Simulation summary

DFT-r2SCAN gives platinum dialuminide [#225] (fluorite-type structure, under a constant hydrostatic pressure of 4 GPa, in tension along [111], other stresses relaxed, stress and strain counted from the hydrostatic state) a volume strain ε$_V$ in tension at ε = 1% of 0.3 %, a volume strain ε$_V$ in tension at ε = 2.5% of 0.6 %, a volume strain ε$_V$ in tension at ε = 5% of 1.3 %, a volume strain ε$_V$ in tension at ε = 7.5% of 1.9 %, a volume strain ε$_V$ in tension at ε = 10% of 2.3 % and a volume strain ε$_V$ in tension at ε = 12.5% of 2.5 %. DFT-r2SCAN predicts that an ordered alloy formed by replacing 1 out of every 8 Ge atoms with Sn in germanium [#227] (neutral Ge7Sn cell of symmetry P-43m, in shear on (111) along [11-2], other stresses relaxed) has a relative volume change at 1.4% shear strain of 0.0 %, a relative volume change at 3.5% shear strain of 0.0 %, a relative volume change at 7% shear strain of 0.0 %, a relative volume change at 10.5% shear strain of 0.0 %, a relative volume change at 14% shear strain of -0.1 % and a relative volume change at 17.5% shear strain of -0.3 %. DFT-r2SCAN predicts that copper [#225] (in shear on (111) along [1-10], other stresses relaxed) has a relative volume change at 17.5% shear strain of 0.4 %. DFT-r2SCAN predicts that vanadium mononitride [#225] (in tension along [111], other stresses relaxed) (remark: in r2SCAN the structure is unstable, or nearly so, even before it's strained) has a volume strain ε$_V$ in tension at ε = 1% of 0.4 %, a volume strain ε$_V$ in tension at ε = 2.5% of 0.9 %, a volume strain ε$_V$ in tension at ε = 5% of 1.8 %, a volume strain ε$_V$ in tension at ε = 7.5% of 2.6 %, a volume strain ε$_V$ in tension at ε = 10% of 3.2 % and a volume strain ε$_V$ in tension at ε = 12.5% of 3.9 %. DFT-r2SCAN predicts that an ordered alloy with Cd on 1 of 16 Ru sites in Ru [P63/mmc] (neutral Ru15Cd cell of symmetry P-6m2, in tension along [0001], other stresses relaxed) (remark: run without spin, though a magnetic state lies lower at the highest stress) has a volume strain ε$_V$ in tension at ε = 1% of 0.5 %, a volume strain ε$_V$ in tension at ε = 2.5% of 1.3 %, a volume strain ε$_V$ in tension at ε = 5% of 2.8 %, a volume strain ε$_V$ in tension at ε = 7.5% of 4.2 %, a volume strain ε$_V$ in tension at ε = 10% of 5.7 % and a volume strain ε$_V$ in tension at ε = 12.5% of 7.1 %. DFT-r2SCAN gives AlAs [F-43m] (in shear on (110) along [001], other stresses relaxed) a relative volume change at 21% shear strain of 0.3 %, a relative volume change at 24.5% shear strain of 0.7 %, a relative volume change at 28% shear strain of 1.0 %, a relative volume change at 28.9% shear strain of 0.7 % and a relative volume change at 29.8% shear strain of 0.3 %. DFT-r2SCAN predicts that Cu$_6$Sn$_5$ [#15] (η′-phase structure, axes b < c < a, β = 98°, in shear on (100) along [010], other stresses relaxed) has a relative volume change at 19% shear strain of 2.4 %, a relative volume change at 21% shear strain of 2.9 % and a relative volume change at 24.5% shear strain of 4.0 %. DFT-r2SCAN gives Si2N2O [Cmc21] (sinoite structure, axes c < b < a, in shear on (100) along [001], other stresses relaxed) a relative volume change at 34.1% shear strain of -2.9 % and a relative volume change at 35% shear strain of -3.6 %.